First-principles data

compound  space group  system  method  remark  result
NbRh  P2/m  Co substituting for Rh (site 2 of 2), 1 in 12  rev-vdW-DF2  -  near-Fermi-level density of states (DOS, window half-width ≈ 0.4 eV) 0.957 states/eV per atom
cubic CrIrGa$_{2}$  Fm$\bar{3}$m  (110) face, film thickness 4.3 Å  LDA  -  near-Fermi-level density of states (DOS, window half-width ≈ 0.2 eV) 0.669 states/eV per atom; near-E$_{F}$ spin polarization 14.76 %; largest local magnetic moment (spin contribution) 3.427 Bohr magnetons
TiV2N  P4/nmm  neutral N vacancy, 32-atom cell, from the pure elements  MS-B86bl  doubtful: it includes the strain energy of another functional's geometry  E$_{f}$ 3.3 eV
cubic Ta$_{2}$NbRu  Fm$\bar{3}$m  (110) face, film thickness 9.0 Å  r²SCAN  -  surface energy γ 2.7 J/m^2